Calculated properties

MACE-MPA-0 (machine-learned potential) gives Hg2SnGeAs2P2 (space group P-4) (2 + 2 superlattice) an energy of formation of 0.04 eV/atom.
r2SCAN meta-GGA predicts that TiNbCu4Al2 (space group P4/mmm) (SL with (m, n) = (2, 2)) has a net moment of 0.16 μB/atom.
M08-SO predicts that MgHgCd2Se4 (space group I-4) (SL with (m, n) = (1, 1)) has a theoretical band gap of 3.05 eV.
r2SCAN meta-GGA predicts that a 2D slab of Sc2Se3 has an ionization energy of 6.66 eV.
DFT-LDA predicts that Ti2AlInN (space group P2/m) (SL with (m, n) = (1, 1)) has a density of states within about 0.4 eV of the Fermi level of 0.534 states/eV per atom.
DFT (PBEsol) predicts that Cs2NiRhS4 (space group P2/m) (1 + 1 superlattice) has an energy of formation of -0.66 eV/atom.
r2SCAN meta-GGA gives Ti2AgAu (space group Pmm2) (SL with (m, n) = (1, 1)) a net moment of 0.61 μB/atom.
r2SCAN meta-GGA predicts that WPt (space group Pmma) has a volume of 15.3 Å³/atom.